DFT results

Bi1 Ce1 O1 S2 (No. 129) by DFT-r2SCAN => near-Fermi-level density of states (DOS, window half-width ≈ 0.2 eV) 0.600 states/eV per atom, near-EF spin polarization 71.35 %, largest atomic spin magnetic moment 0.736 Bohr magnetons
(100) Bi2 Se2 Te1 surface (No. 71), 10.6 Å film by r2SCAN+rVV10 => γ_surf 0.6 J/m^2
Ag1 Al2 Ti1 (No. 119), neutral antisite Ag on the Al sublattice (AgAl) (site 1 of 2), 36-atom cell, from the pure elements by DFT-PBEsol => E_f 0.9 eV
ordered Sc₀.₈In₀.₂N (No. 166), neutral missing Sc atom (VSc) (site 1 of 2), 30-atom cell, from the pure elements by DFT-r2SCAN => E_f 10.3 eV
Al8C3N4 (R-3m), H substituting for N (site 2 of 2), 1 in 12 by DFT-r2SCAN (remark: doubtful: the result may have an error that comes from the set-up or the analysis) => mean distance between the dopant and its 4 nearest neighbours 2.088 Å
famatinite (Cu₃SbS₄), Sn atom occupying a Cu lattice site (SnCu) (site 2 of 2), 1 in 12 by r2SCAN+rVV10+SOC => near-Fermi-level density of states (DOS, window half-width ≈ 0.4 eV) 0.380 states/eV per atom
TaCrAlC (P-6m2) by DFT-PBEsol => polycrystalline shear wave velocity 3.760 km s⁻¹, θD^el 532.6 K
(010) Ag1 Bi1 Se3 Sr1 surface (No. 11), 8.4 Å film by DFT-r2SCAN => VBM depth below vacuum 5.4 eV